Calculated properties

Crystal, System, Functional, Remark, Result
"methylated amorphous SiO2 (a model of SiOCH), with 2.8 Si-CH3 and 1.4 OH per nm²", "reaction O-H* + HfCp2Me2 → O-Hf(C5H5)2Me* + CH4 (HfCp2Me2 = bis(cyclopentadienyl)dimethylhafnium), 1.45 nm² cell, gas at 10 Pa", transition-state theory on ωB97M-V//r2SCAN+rVV10, r2SCAN+rVV10 missed its lab check on sticking probabilities; one patch of a glass that a learned potential made; the slab may have a lower form, "Arrhenius E_a of the reaction from the adsorbed state at 250 °C 0.41 eV; common logarithm of the forward reaction rate coefficient (per second, from the adsorbed state) at 250 °C 7.1; log10 of the backward rate constant (s⁻¹) at 250 °C -14.2; lg of the reactive collision probability at the surface at 250 °C -4.0"
amorphous TiO₂ with 4.1 OH per 100 Å² of surface, "reaction O-H* + MoO2Cl2 → O-MoO2Cl* + HCl at a full inhibitor layer of aniline (bound by aniline + OH* → C6H6N* + H2O; 2.7 per nm²), cell footprint 1.46 nm², gas pressure set to 10 Pa", transition-state theory on HSE06-D3(BJ)//r2SCAN+rVV10, not checked against measurements; one patch of a glass that a learned potential made; with estimated vibrations, "Arrhenius E_a of the reaction from the adsorbed state at 400 °C 0.32 eV; common logarithm of the forward reaction rate coefficient (per second, from the adsorbed state) at 400 °C 10.8; log10 of the backward rate constant (s⁻¹) at 400 °C 12.1; E_a,des of the gaseous product at 400 °C (Arrhenius) 0.43 eV; log10 of the first-order rate constant for desorption of the gaseous product in s⁻¹ at 400 °C 11.8; lg of the reactive collision probability at the surface at 400 °C 0.0"
bare (0001) face of cobalt, "reaction Ru(EtCp)2 → Ru(EtCp)* + EtCp* (Ru(EtCp)2 = bis(ethylcyclopentadienyl)ruthenium) at a full inhibitor layer of (dimethylamino)trimethylsilane (bound by SiMe3(NMe2) → SiC5H14N* + ½ H2; 2.0 per nm²), less one molecule per cell,, cell footprint 1.47 nm², gas pressure set to 10 Pa", transition-state theory on rev-vdW-DF2//r2SCAN+rVV10, "not checked against measurements; from a constrained structure, not a true saddle; with estimated vibrations", "Arrhenius E_a of the reaction from the adsorbed state at 250 °C 0.95 eV; common logarithm of the forward reaction rate coefficient (per second, from the adsorbed state) at 250 °C 4.0; log10 of the backward rate constant (s⁻¹) at 250 °C -2.2; log10 of the forward turnover frequency in s⁻¹ at 250 °C, neglecting the reverse reaction -0.3"
amorphous Ta₂O₅ with 4.7 OH per 100 Å² of surface, "reaction [C4H9O3P]H* + Ru(EtCp)2 → [C4H9O3P]Ru(EtCp)* + EtCpH (Ru(EtCp)2 = bis(ethylcyclopentadienyl)ruthenium) at a full inhibitor layer of butylphosphonic acid (bound by BuPO3H2 + OH* → PC4H10O3* + H2O; 4.7 per nm²), cell footprint 1.27 nm², gas pressure set to 10 Pa", transition-state theory on rev-vdW-DF2//r2SCAN+rVV10, "not checked against measurements; from a constrained structure, not a true saddle; one patch of a glass that a learned potential made; the slab has a lower form; with estimated vibrations", "Arrhenius E_a of the reaction from the adsorbed state at 250 °C 6.08 eV; common logarithm of the forward reaction rate coefficient (per second, from the adsorbed state) at 250 °C -46.5; lg of the reactive collision probability at the surface at 250 °C -59.9"
bare Ru(0001), "reaction [CH3O3S]* + Ru(tmm)(CO)3 → [CH3O3S]Ru(tmm)(CO)2* + CO (Ru(tmm)(CO)3 = tricarbonyl(trimethylenemethane)ruthenium) at a full inhibitor layer of methanesulfonic acid (bound by MeSO3H → CH3SO3* + ½ H2; 5.7 per nm²), 1.57 nm² cell, gas at 10 Pa", transition-state theory on r2SCAN+rVV10, not checked against measurements; an unconfirmed saddle; with estimated vibrations, "Arrhenius E_a of the reaction from the adsorbed state at 250 °C 1.52 eV; lg(A/s⁻¹) for the forward reaction of the adsorbed reactant, T = 250 °C 12.5; common logarithm of the forward reaction rate coefficient (per second, from the adsorbed state) at 250 °C -2.2; lg of the reactive collision probability at the surface at 250 °C -16.9"
bare (110) face of molybdenum, "reaction Al(iBu)3 → C12H26Al* + H* (by C-H scission; Al(iBu)3 = triisobutylaluminium), cell footprint 1.54 nm², gas pressure set to 10 Pa", transition-state theory on r2SCAN+rVV10, this method missed its lab check on sticking probabilities; a lower path may exist; with estimated vibrations, "Arrhenius E_a of the reaction from the adsorbed state at 250 °C 0.43 eV; lg(A/s⁻¹) for the forward reaction of the adsorbed reactant, T = 250 °C 13.2; common logarithm of the forward reaction rate coefficient (per second, from the adsorbed state) at 250 °C 9.1; log10 of the backward rate constant (s⁻¹) at 250 °C 4.4; lg of the reactive collision probability at the surface at 250 °C 0.0"
bare (110) face of tungsten, "reaction HfCp(OMe)3 → C8H13HfO3* + H* (by C-H scission; HfCp(OMe)3 = (cyclopentadienyl)trimethoxohafnium) at a full inhibitor layer of butanethiol (bound by BuSH → C4H9* + S* + ½ H2; 2.7 per nm²), cell footprint 1.48 nm², gas pressure set to 10 Pa", transition-state theory on rev-vdW-DF2//r2SCAN+rVV10, not checked against measurements; with estimated vibrations, "Arrhenius E_a of the reaction from the adsorbed state at 250 °C 0.92 eV; common logarithm of the forward reaction rate coefficient (per second, from the adsorbed state) at 250 °C -1.8; log10 of the backward rate constant (s⁻¹) at 250 °C 3.1; lg of the reactive collision probability at the surface at 250 °C -13.9"
amorphous Si3N4 with 4.3 NH2 and 4.3 NH per nm², "reaction N-H* + MoCl5 → N-MoCl4* + HCl at a full inhibitor layer of benzoic acid (bound by PhCOOH + NH2* → C7H5O2* + NH3; 4.3 per nm²), less one molecule per cell,, 1.16 nm² cell, gas at 10 Pa", transition-state theory on HSE06-D3(BJ)//r2SCAN+rVV10, not checked against measurements; its edge-sharing tetrahedra may be unusually reactive; its electronic state is in doubt; one patch of a glass that a learned potential made; the slab has a lower form; with estimated vibrations, "Arrhenius E_a of the reaction from the adsorbed state at 400 °C 1.82 eV; common logarithm of the forward reaction rate coefficient (per second, from the adsorbed state) at 400 °C -2.9"
amorphous InGaZnO₄ with 6.9 OH per 100 Å² of surface, "reaction [C6H6N]* + HfCl4 → Cl* + [C6H6N]HfCl3 at a full inhibitor layer of aniline (bound by aniline + OH* → C6H6N* + H2O; 4.3 per nm²), cell footprint 1.16 nm², gas pressure set to 10 Pa", transition-state theory on HSE06-D3(BJ)//r2SCAN+rVV10, not checked against measurements; one patch of a glass that a learned potential made; the slab has a lower form; with estimated vibrations, "Arrhenius E_a of the reaction from the adsorbed state at 250 °C 1.28 eV; common logarithm of the forward reaction rate coefficient (per second, from the adsorbed state) at 250 °C -0.8; log10 of the backward rate constant (s⁻¹) at 250 °C 10.1; lg of the reactive collision probability at the surface at 250 °C -11.9"
amorphous HfO₂ with 6.7 OH per 100 Å² of surface, "reaction O-H* + Hf(NMe2)4 → O-Hf(NMe2)3* + HNMe2 (Hf(NMe2)4 = tetrakis(dimethylamido)hafnium) at a full inhibitor layer of pivalic acid (bound by tBuCOOH + OH* → C5H9O2* + H2O; 3.3 per nm²), less one molecule per cell,, cell footprint 1.19 nm², gas pressure set to 10 Pa", transition-state theory on optB88-vdW//r2SCAN+rVV10, not checked against measurements; one patch of a glass that a learned potential made; with estimated vibrations, "Arrhenius E_a of the reaction from the adsorbed state at 250 °C 0.92 eV; common logarithm of the forward reaction rate coefficient (per second, from the adsorbed state) at 250 °C -1.0; log10 of the backward rate constant (s⁻¹) at 250 °C 10.1; lg of the reactive collision probability at the surface at 250 °C -8.1"
bare (110) face of copper, "reaction BuSH → SBu* + H* (by S-H scission; BuSH = butanethiol), cell footprint 1.08 nm², gas pressure set to 10 Pa", transition-state theory on r2SCAN+rVV10, this method missed its lab check on sticking probabilities, "Arrhenius E_a of the reaction from the adsorbed state at 250 °C 0.19 eV; lg(A/s⁻¹) for the forward reaction of the adsorbed reactant, T = 250 °C 13.0; common logarithm of the forward reaction rate coefficient (per second, from the adsorbed state) at 250 °C 11.2; log10 of the backward rate constant (s⁻¹) at 250 °C 2.3; lg of the reactive collision probability at the surface at 250 °C 0.0"
"Cu2O(100) with 5.6 bridging OH per nm² (a model of copper's native oxide), carrying the product of O-H* + Ru(PhEt)(Et-chd) → O-Ru(PhEt)(Et-chd·H)*", "reaction Ru(PhEt)(Et-chd·H)* + H2 → Ru(Et-chd·H)(H2)* + PhEt, cell footprint 1.43 nm², gas pressure set to 10 Pa", transition-state theory on optB88-vdW//r2SCAN+rVV10, "not checked against measurements; a lower path may exist; from a constrained structure, not a true saddle; with estimated vibrations", "Arrhenius E_a of the reaction from the adsorbed state at 250 °C 0.86 eV; common logarithm of the forward reaction rate coefficient (per second, from the adsorbed state) at 250 °C 3.1; lg of the reactive collision probability at the surface at 250 °C -8.9"